Simulation summary

the gas-phase silylation NbH3Cp2 + SiH4 → NbH3(SiH3)Cp + CpH was studied in ωB97M-V on a saddle from the learned potential OrbMol-v2 (remark: not checked against measurements; DFT didn't confirm this saddle), where its Eel(TS) − ΣE_el(isolated reactants) for the singlet path equals 254.0 kJ/mol.

Within ωB97M-V on a saddle from the learned potential OrbMol-v2, the gas-phase reaction between CrO₂Cl₂ and SiCl₂ yielding the insertion product CrO₂(SiCl₃)Cl (remark: not checked against measurements; DFT didn't confirm this saddle) is found to have an Eel(TS) − ΣE_el(isolated reactants) for the singlet path of 6.1 kJ/mol.

the gas-phase oxidative addition Cu(acac) + NH3 → CuH(acac)(NH2) (acac: acetylacetonate) was studied in ωB97M-V on a saddle from the learned potential OrbMol-v2 (remark: not checked against measurements; DFT didn't confirm this saddle), where its Eel(TS) − ΣE_el(isolated reactants) for the singlet path equals 93.6 kJ/mol.

the gas-phase ligand exchange Sc(acac)3 + AlH3 → ScH(acac)2 + AlH2(acac) (acac: acetylacetonate) was studied in PBE0-D3(BJ) on a saddle from the learned potential OrbMol-v2 (remark: not checked against measurements; DFT didn't confirm this saddle), where its Eel(TS) − ΣE_el(isolated reactants) for the singlet path equals -29.6 kJ/mol.

Within ωB97M-V on a saddle from the learned potential OrbMol-v2, the gas-phase silylation RuF5 + Si2Cl6 → Ru(SiCl3)F4 + SiCl3F (remark: not checked against measurements; DFT didn't confirm this saddle) is found to have a transition-state electronic energy relative to the separated reactants (quartet path, step 1 of 2) of -21.0 kJ/mol and a transition-state electronic energy relative to the separated reactants (quartet path, step 2 of 2) of -122.1 kJ/mol.

Within r2SCAN-D4 on a saddle from the learned potential OrbMol-v2, the gas-phase oxidative addition Rh(MeCp) + GeH4 → RhH(GeH3)(MeCp) (remark: not checked against measurements; DFT didn't confirm this saddle) is found to have a ZPE-uncorrected energy of TS 2 of 2 relative to separated reactants, triplet path of -141.0 kJ/mol.

the gas-phase oxidative addition Mo(CH2CHCHCH2)2 + HCl → MoH(CH2CHCHCH2)2Cl was studied in ωB97M-V on a saddle from the learned potential OrbMol-v2 (remark: not checked against measurements; DFT didn't confirm this saddle), where its E(TS) − E(separated reactants), triplet path equals 5.2 kJ/mol.

Within r2SCAN-D4 on a saddle from the learned potential OrbMol-v2, the gas-phase oxygen transfer IrH(CO)3 + N2O → IrH(O)(CO)3 + N2 (remark: not checked against measurements; DFT didn't confirm this saddle) is found to have an Eel(TS) − ΣE_el(isolated reactants) for the singlet path of 179.5 kJ/mol.